compound  symmetry  case  method  remark  E_f [eV]
Mo₂CuAl₉  P312, No. 149  V_Mo⁰ center (next to 12 Al), 36-atom cell, chemical potentials of the pure elements  r2SCAN meta-GGA  -  3.10
ordered Zr₀.₅Ti₀.₅Zn₂  F4̄3m, No. 216  Ti_Zr⁰ center, 24-atom cell, chemical potentials of the pure elements  r2SCAN+D3(BJ)  -  0.38
Ba2Au4ZnGe3  P-4m2  neutral Au vacancy (site 1 of 3), 30-atom cell, from the pure elements  GGA-PBEsol  -  0.89
Hf₃Ti₂Se₉Te  P3m1, No. 156  V_Ti⁰ center (next to 6 Se), 45-atom cell, chemical potentials of the pure elements  PET-OMat-S (machine-learned potential)  doubtful: it includes the strain energy of another functional's geometry  4.28
Ge₉Si₅  Cm, No. 8  V_Ge⁰ center (site 3 of 9), 42-atom supercell, Si-rich conditions  GGA-PBEsol  -  2.77
Cd₅ZnSTe₅  P3m1, No. 156  V_Cd⁰ center (site 3 of 5), 36-atom cell, chemical potentials of the pure elements  GGA-PBEsol  -  2.45
TaWIr₆  P6̄m2, No. 187  V_Ir⁰ center (site 1 of 2), 24-atom cell, chemical potentials of the pure elements  GGA-PBEsol  -  3.05
InGa₂AlS₆  C2/c, No. 15  In_Al⁰ center, 40-atom cell, chemical potentials of the pure elements  HSE06 hybrid DFT  doubtful: it includes the strain energy of another functional's geometry  1.28